First-principles data

r²SCAN run on amorphous InGaZnO4 (cooled at 3 K/ps), O atom (bonded to 1 In, 1 Ga and 1 Zn; 3.12 Å from the defect) at an O vacancy (charge 0; the missing O was bonded to 3 In; nearest metals In at 1.9 Å, In at 2.0 Å, In at 2.1 Å, Zn at 2.9 Å and Ga at 3.4 Å) (remark: such values missed their lab check; a learned potential made the glass) finished: quadrupole coupling C_Q of ¹⁷O = 4.66 MHz, field-gradient asymmetry η = 0.45